* Cd2ZnSeTe2 (Cm), (010) surface, 6.6 Å film: DFT-r2SCAN electron affinity 3.65 eV
* As2S2Se, P substituting for As (site 2 of 2) in a sheet, 1 in 8: WC (remark: doubtful) electron affinity 3.35 eV
* PtSe4Ti (C2/m), ultrathin sheet, 3-layer slab: HSE06+D3 electron affinity 4.69 eV
* AsSe2 (C2/m), sheet, 2 layers: r²SCAN+D3(BJ) electron affinity 4.23 eV
* Sb2SiTe4 (R-3m), ultrathin sheet, 2-layer slab: optPBE-vdW electron affinity 4.36 eV
* ordered SnS0.2Se0.8 (I4/mmm), (100) facet, t_film = 8.4 Å: DFT-HSE06 electron affinity 3.65 eV
* Se2W, ultrathin sheet: DFT-r2SCAN electron affinity 3.68 eV
* Pb5Se4Te (Immm), (001) surface, 10.9 Å film: BEEF-vdW electron affinity 4.62 eV
* InSb3Se6 (P21/m), (010) facet, t_film = 4.1 Å: DFT-HSE06 electron affinity 3.62 eV
* F6MnNaRb2 (I4/mmm), (100) facet, t_film = 11.7 Å: DFT-r2SCAN electron affinity 4.30 eV
* LiFeCl4 (I-4), (100) surface, 11.1 Å film: DFT-r2SCAN electron affinity 6.40 eV
* Ga2TeS, Zn substituting for Ga (next to 1 Ga, 1 S and 2 Te) in a sheet, 1 in 16: DFT-HSE06 (remark: doubtful) electron affinity 5.22 eV
* Se3Sn2Sr (Pmc21), (110) facet, t_film = 11.3 Å: DFT-HSE06 electron affinity 3.13 eV
* K2PbSeTe (P21/m), (010) facet, t_film = 9.0 Å: HSEsol electron affinity 1.79 eV
* ordered GeS0.4Se0.4Te0.2 (Cm), (010) facet, t_film = 5.9 Å: SG4 electron affinity 4.10 eV
* ordered Sn0.25Ge0.75 (R3m), (11-20) facet, 6.3 Å thick hydrogen-passivated film: DFT-r2SCAN electron affinity 3.45 eV
* BiGaSr4 (C2/c), (001) facet, t_film = 12.3 Å: DFT-HSE06 electron affinity 2.44 eV
* Cl4Sr (P-1), (100) facet, t_film = 10.2 Å: DFT-r2SCAN electron affinity 4.84 eV
* O4WZn2 (C2/c), (001) facet, t_film = 8.7 Å: DFT-HSE06 (remark: doubtful: the cells may differ in a second way, such as a distortion that only some of them made, so their differences needn't come from the stated change) electron affinity 2.99 eV
* In2Ga2PSb3 (P3m1), (11-20) surface, 6.5 Å film: HISS+SOC electron affinity 4.24 eV
* OTeZr (P4/nmm), ultrathin sheet, 2-layer slab: HISS+SOC electron affinity 4.22 eV
* BaLiP (P63/mmc), (11-20) facet, t_film = 9.0 Å: HSEsol electron affinity 1.85 eV
* CuLaMgP2 (P3m1), (11-20) facet, t_film = 4.1 Å: DFT-r2SCAN electron affinity 2.35 eV
* Cu2S3Si (Cmc21), (110) facet, t_film = 5.4 Å: DFT-PBEsol electron affinity 4.64 eV
* AgF (P63/mmc), (10-10) facet, t_film = 5.3 Å: DFT-HSE06 (remark: doubtful: the cell's symmetry or starting geometry may have kept it from a lower structure) electron affinity 5.32 eV
* ordered MgS0.5Se0.5 (I-42d), (110) facet, t_film = 10.2 Å: DFT-PBEsol electron affinity 3.36 eV
* CsH3Na2 (Immm), (100) facet, t_film = 8.2 Å: DFT-HSE06 electron affinity 0.76 eV
* ordered PbS0.25Se0.25Te0.5 (Cm), (010) facet, t_film = 6.6 Å: sX-LDA electron affinity 4.22 eV
* ordered Ga0.2Al0.8As0.4Sb0.6 (Cm), (010) facet, t_film = 4.2 Å: DFT (LDA) electron affinity 3.74 eV
* Ag3AsSe4 (Pmn21), (100) facet, t_film = 15.9 Å: HLE17 electron affinity 5.59 eV
* Mo2SSe5W (Cm), ultrathin sheet, thickness 1 layer: HSE06+D3 (remark: doubtful) electron affinity 3.74 eV
* ordered Mg0.2Hg0.8Te (R3m), (010) facet, t_film = 4.6 Å: DFT-HSE06 electron affinity 3.41 eV